CaMg5 in F-43m / DFT (r2SCAN) / absorptive part of the interband relative permittivity at 0.5 eV: 152 / absorptive part of the interband relative permittivity at 0.75 eV: 78 / absorptive part of the interband relative permittivity at 1 eV: 64 / absorptive part of the interband relative permittivity at 1.25 eV: 39 / absorptive part of the interband relative permittivity at 1.5 eV: 22 / absorptive part of the interband relative permittivity at 2 eV: 7.9
ScFe<sub>6</sub>In<sub>6</sub> in No. 71 / DFT (r2SCAN) / average atomic basin volume of scandium from Bader analysis: 12.6 Å³ / average atomic basin volume of iron from Bader analysis: 14.2 Å³ / average atomic basin volume of indium from Bader analysis: 20.9 Å³
Na<sub>2</sub>CuF<sub>4</sub> in No. 14 / DFT (r2SCAN) / saturation magnetization: 0.14 T
K<sub>2</sub>VI<sub>4</sub>Br<sub>2</sub> in No. 12 / r2SCAN+U+rVV10 shifted to the HSE06 gap / refractive index (589 nm, nearly ⊥ bc plane): 1.52 / n at 589 nm along the indicatrix axis 6° from the crystallographic c axis: 1.85 / real part of the refractive index for E ∥ b at 589 nm: 1.91